| Crystal | Symmetry | Case | Functional | Remark | Electronic density of states near the Fermi level (within about 0.2 eV) [states/eV per atom] |
|---|---|---|---|---|---|
| Bi3Na (0001) | P6_3/mmc | 11.2 Å thick layer | AM05 | - | 0.645 |
| D019 Mg3Sn (0001) | - | 13.0 Å thick layer | DFT (PBEsol) | doubtful | 0.411 |